Simulation summary

According to WC, A-La2O3 (+1.8% shear strain between [11-20] and [1-100]) has an E_strained − E_unstrained of 0.788 meV atom⁻¹ and a stress in shear of 0.867 GPa.
At the MEAM (force field) level, Y8Pd [P-62m] (-2.4% biaxial strain in the (0001) plane) shows an E_strained − E_unstrained of 9.198 meV atom⁻¹ and an average in-plane stress (tensile positive) of -1.970 GPa.
According to r²SCAN, KTaO3 [Pm-3m] (+2.25% shear strain between [110] and [001]) has an E_strained − E_unstrained of 2.158 meV atom⁻¹ and a stress in shear of 2.415 GPa.
According to optPBE-vdW, Mo1 Ta7 [P4/mmm] (+1% biaxial strain in the (001) plane) (remark: doubtful) has an E_strained − E_unstrained of 2.413 meV atom⁻¹.
At the GGA-PBEsol level, Y7In2Se3 [C2/m] (-1.5% biaxial strain in the (001) plane) shows an E_strained − E_unstrained of 3.321 meV atom⁻¹ and an average in-plane stress (tensile positive) of -1.355 GPa.
At the PET-OMAD-S (machine-learned potential) level, TaZn7 [Fm-3m] (+1.5% uniaxial strain along [111]) shows an E_strained − E_unstrained of 1.472 meV atom⁻¹ and a tension-positive uniaxial stress of 2.136 GPa.
According to PET-OMAD-S (machine-learned potential), D1a WNi4 (+1.5% biaxial strain in the (110) plane) has an E_strained − E_unstrained of 5.339 meV atom⁻¹ and an average in-plane stress (tensile positive) of 5.013 GPa.
According to EAM (force field), B11 TiAg [P4/nmm] (+1.6% uniaxial strain along [110], other dimensions held) has an E_strained − E_unstrained of 1.579 meV atom⁻¹ and a tension-positive uniaxial stress of 1.683 GPa.
According to SCAN, B2PAs [P3m1] (-1.2% biaxial strain in the (0001) plane) has an E_strained − E_unstrained of 5.329 meV atom⁻¹ and an average in-plane stress (tensile positive) of -5.648 GPa.
At the PET-OMat-S (machine-learned potential) level, hexagonal Gd2O3 (+3.6% shear strain between [11-20] and [1-100]) shows an E_strained − E_unstrained of 2.516 meV atom⁻¹ and a stress in shear of 1.603 GPa.
According to LDA, Li3SeH [Pm-3m] (-0.5% biaxial strain in the (111) plane) has an E_strained − E_unstrained of 0.233 meV atom⁻¹ and an average in-plane stress (tensile positive) of -0.594 GPa.
According to r²SCAN, Al6 As1 In2 P1 Sb6 [Cm] (-1.5% biaxial strain in the (001) plane) has an E_strained − E_unstrained of 5.085 meV atom⁻¹ and an average in-plane stress (tensile positive) of -1.925 GPa.
At the EAM (force field) level, Co3PtNi2 [P2/m] (+2.25% uniaxial strain along [010]) shows an E_strained − E_unstrained of 2.627 meV atom⁻¹ and a tension-positive uniaxial stress of 3.134 GPa.
At the SevenNet-l3i5 (machine-learned potential) level, Ni1 Pt1 Te10 [C2/m] (+2% biaxial strain in the (001) plane) shows an E_strained − E_unstrained of 3.010 meV atom⁻¹ and an average in-plane stress (tensile positive) of 0.789 GPa.
At the MACE-MPA-0 (machine-learned potential) level, Ba1 Gd2 Se3 [C2/m] (+0.8% biaxial strain in the (100) plane) shows an E_strained − E_unstrained of 1.044 meV atom⁻¹ and an average in-plane stress (tensile positive) of 0.737 GPa.
According to rigid-ion Morse (force field), antipolar orthorhombic ZrO2 (+1.6% biaxial strain in the (001) plane) has an E_strained − E_unstrained of 9.238 meV atom⁻¹ and an average in-plane stress (tensile positive) of 8.056 GPa.
At the GFN1-xTB (tight binding) level, wurtzite InP [P63mc] (-2.4% biaxial strain in the (10-10) plane, other dimensions held) shows an E_strained − E_unstrained of 16.27 meV atom⁻¹ and an average in-plane stress (tensile positive) of -4.281 GPa.
According to PET-OMat-S (machine-learned potential), Cr1 Ga1 Ir1 Ru1 [R3m] (-1% uniaxial strain along [1-100]) has an E_strained − E_unstrained of 1.351 meV atom⁻¹ and a tension-positive uniaxial stress of -3.121 GPa.
According to GGA-PBEsol, As6 Ga4 In3 Sb1 [R3m] (-1% biaxial strain in the (0001) plane) has an E_strained − E_unstrained of 2.167 meV atom⁻¹ and an average in-plane stress (tensile positive) of -1.294 GPa.
At the MACE-MPA-0 (machine-learned potential) level, Co4 Mo1 Rh1 Ru1 Ta1 [Amm2] (+3% uniaxial strain along [100], other dimensions held) shows an E_strained − E_unstrained of 14.11 meV atom⁻¹ and a tension-positive uniaxial stress of 11.15 GPa.
According to PET-OMAD-S (machine-learned potential), Ge3 Mo5 [I4/mcm] (-0.75% uniaxial strain along [001]) has an E_strained − E_unstrained of 0.821 meV atom⁻¹ and a tension-positive uniaxial stress of -2.389 GPa.
At the GGA-PBEsol level, Ag1 Bi2 In8 [C2/m] (-2.4% biaxial strain in the (100) plane) (remark: doubtful) shows an E_strained − E_unstrained of 1.974 meV atom⁻¹.
According to r²SCAN+D3(BJ), TiPt2S2Se4 [P-3m1] (-2% biaxial strain in the (0001) plane) has an E_strained − E_unstrained of 8.295 meV atom⁻¹ and an average in-plane stress (tensile positive) of -3.197 GPa.
At the EAM (force field) level, Cu2 Fe1 Ni9 [P4/mmm] (+2.4% uniaxial strain along [001]) shows an E_strained − E_unstrained of 2.362 meV atom⁻¹ and a tension-positive uniaxial stress of 2.903 GPa.